{"compound": "Ca2NCl (11-20)", "space_group": "P63/mmc, hexagonal", "system": "5.4 Å thick film", "method": "HSE06", "CBM depth below vacuum [eV]": 1.89}
{"compound": "BaSbSe2F", "space_group": "P21/c, monoclinic", "system": "isolated sheet, 1 layer thick", "method": "HSE06+D3", "CBM depth below vacuum [eV]": 3.91}
{"compound": "Ca2ScBiO6 (010)", "space_group": "P21/c, monoclinic", "system": "5.8 Å thick film", "method": "r2SCAN", "CBM depth below vacuum [eV]": 4.06}
{"compound": "MgGeN2 (001)", "space_group": "P21/c, monoclinic", "system": "8.3 Å thick film", "method": "HSE12", "CBM depth below vacuum [eV]": 3.23}
{"compound": "Fe2P2O7 (010)", "space_group": "P21/c, monoclinic", "system": "9.8 Å thick film", "method": "r2SCAN+rVV10", "CBM depth below vacuum [eV]": 3.46}
{"compound": "SrHOBr (11-20)", "space_group": "P63mc, hexagonal", "system": "8.3 Å thick film", "method": "HSE06", "CBM depth below vacuum [eV]": 1.56}
{"compound": "LiZnPO4 (100)", "space_group": "I-4, tetragonal", "system": "9.5 Å thick film", "method": "optB88-vdW", "CBM depth below vacuum [eV]": 3.70}
{"compound": "CsNaZnS2", "system": "(001) film, about 8 Å thick (on the ordered crystal's own axes)", "method": "HSEsol", "CBM depth below vacuum [eV]": 1.99}
{"compound": "ScInCrF6 (100)", "space_group": "C2, monoclinic", "system": "5.8 Å thick film", "method": "HSE06", "CBM depth below vacuum [eV]": 1.47}
{"compound": "Cs2CrF6 (110)", "space_group": "Fm-3m, cubic", "system": "12.6 Å thick film", "method": "r2SCAN+rVV10", "CBM depth below vacuum [eV]": 6.08}
{"compound": "PbO", "space_group": "Pnma, orthorhombic", "system": "isolated sheet, 4L", "method": "HSE06", "CBM depth below vacuum [eV]": 2.41}
{"compound": "MgAg2TiS4 (100)", "space_group": "I-4, tetragonal", "system": "11.3 Å thick film", "method": "r2SCAN", "CBM depth below vacuum [eV]": 4.74}